| Formula | Space group | Theory | Result |
|---|---|---|---|
| tetragonal calcium titanium oxide | I4/mcm, no. 140 | r²SCANh | magnetization M 0.00 μB/atom |
| Hg2TeS | R3m, no. 160 | r²SCAN+rVV10 | magnetization M 0.00 μB/atom |
| Na22Ge8Se7 | P-3, no. 147 | DFT (r2SCAN) | average volume per atom 26.2 Å3/atom |
| MgHfTiRu3 | P3m1, no. 156 | DFT (r2SCAN) | average volume per atom 15.3 Å3/atom |